{"formula": "W7Mo5(061) slab", "sg": "Cmmm, #65", "xc": "r²SCAN", "surface energy [J/m2]": 3.33}
{"formula": "BaLaO(001) slab", "sg": "P4/nmm, #129", "xc": "r²SCAN", "surface energy [J/m2]": 0.39}
{"formula": "Co3Ir", "sg": "P-6m2, #187", "xc": "r²SCAN", "volume [Å³/atom]": 11.9}
{"formula": "LaPt2Zn4(201) slab", "sg": "P4_2/mnm, #136", "xc": "r²SCAN", "surface energy [J/m2]": 1.23}
{"formula": "PdAl6", "sg": "Cmcm", "xc": "r²SCAN", "energy of formation [eV/atom]": -0.18}
{"formula": "YSc3O6", "sg": "Ia-3, #206", "xc": "the study of doping limits (r2SCAN, against HSE06's band edges)", "p-type doping limit above the valence-band top [eV]": 0.72, "n-type doping limit below the conduction-band bottom [eV]": -0.33}
{"formula": "In5As3S3", "sg": "Cm", "xc": "r²SCAN", "electronic permittivity by r2SCAN": 8.10}
{"formula": "LaNiBN(114) slab", "sg": "P4/nmm, #129", "case": "no spin", "xc": "r²SCAN", "work function [eV]": 2.29}